First-principles data

rhombohedral Ag2Cl6Rh (space group No. 148) by HSE06+D3(BJ) → calculated band gap 0.00 eV
B1 titanium carbide by HSE06 hybrid DFT → calculated band gap 0.00 eV
AlB2P2As (space group C2), (100) surface, 10.3 Å film by HSE12s+SOC → calculated band gap 1.21 eV
scheelite YLF(001) slab, 5.3 Å film by vdW-DF-cx → calculated band gap 7.16 eV [experimental value: bulk LiYF4 (I41/a): optical gap 10.5 eV (host band transition energy)]
FeAlGe (space group P4/nmm), (001) surface, 21.9 Å film by mTASK → calculated band gap 0.00 eV
rhombohedral I6Na2U (space group No. 148), two-dimensional (2D) nanosheet, 2 layers by r2SCAN+D3(BJ) → calculated band gap 0.99 eV
CaPd4Bi2 (space group P42/mnm), (100) surface, 8.0 Å film by HSE06 hybrid DFT → calculated band gap 0.00 eV
Ca2CuFeO3S, (100) film, about 8 Å thick, with Al for the outermost Fe by DFT (PBEsol) → calculated band gap 0.00 eV
triclinic Fe5Mn2(100) slab (space group No. 2), 8.7 Å film by HSE12s → calculated band gap 0.00 eV
monoclinic Ag8MgSn2(110) slab (space group No. 12), 3.9 Å film by HSE12s → calculated band gap 0.00 eV
monoclinic cesium tetrafluoroantimonate(III) (space group No. 5), (100) facet, 15.1 Å film by r2SCAN meta-GGA → calculated band gap 4.83 eV
ZrSc2RhCu2Al3 (space group Amm2) by r2SCAN meta-GGA → calculated band gap 0.00 eV
trigonal Hg3S2Se(11-20) slab (space group No. 156), 4.2 Å film by HSEsol+SOC → calculated band gap 1.96 eV
orthorhombic Cd2I7Tl3(010) slab (space group No. 55), 14.7 Å film by HSE06 hybrid DFT → calculated band gap 2.89 eV
La2InGa (space group P4/mmm), (110) surface, 10.7 Å film by r2SCAN+rVV10+SOC → calculated band gap 0.00 eV
orthorhombic Ge4MoTi(110) slab (space group No. 22), 6.4 Å film by HSEsol → calculated band gap 0.00 eV
orthorhombic Rh2Y2Zn (space group No. 71) by HSE06 hybrid DFT → calculated band gap 0.00 eV
rhombohedral AlAsCdS (space group No. 160) by B1WC → calculated band gap 2.08 eV
monoclinic Br6CaPb2 (space group No. 12), two-dimensional (2D) nanosheet, 1 layer by DFT-LDA → calculated band gap 2.98 eV
monoclinic BrRhTe (space group No. 11), two-dimensional (2D) nanosheet, 2 layers by HSE06+D3 → calculated band gap 1.17 eV
Ti2W (space group I4/mmm) by HSE06 hybrid DFT → calculated band gap 0.00 eV
Ag5Al, (10-10)-oriented film, about 9 Å thick ({11-20} on the underlying hexagonal axes), with Au for the outermost Ag by HSE06 hybrid DFT → calculated band gap 0.00 eV
tetragonal CuMg6Zn(100) slab (space group No. 139), 8.8 Å film by HSE06 hybrid DFT → calculated band gap 0.00 eV
monoclinic Au2PdSn4 (space group No. 12) by HSE06 hybrid DFT → calculated band gap 0.00 eV
ZrV2N4 (space group Cmcm) by HSE06 hybrid DFT → calculated band gap 0.00 eV
tetragonal PtTi(110) slab (space group No. 123), 17.7 Å film by HSE06 hybrid DFT → calculated band gap 0.00 eV
B-tantalum pentoxide by HSE06 hybrid DFT → calculated band gap 4.61 eV [experimental value: Ta2O5 (phase not stated): band gap 4.0 eV]
tetragonal Fe6Ni2PdPt(110) slab (space group No. 99), 3.7 Å film by DFT (PBEsol) → calculated band gap 0.00 eV
monoclinic PdPtZn4 (space group No. 12) by HSE06 hybrid DFT → calculated band gap 0.00 eV
orthorhombic Ga2Pd2PtRh(110) slab (space group No. 26), 3.6 Å film by DFT (PBEsol) → calculated band gap 0.00 eV
Pd2AgCu3, (101) film, about 8 Å thick ({310} on the underlying cubic axes), with Ni for the outermost Cu by HISS → calculated band gap 0.00 eV
hexagonal CoRu3(0001) slab (space group No. 194), 4.2 Å film by PBEsol+DMFT → calculated band gap 0.00 eV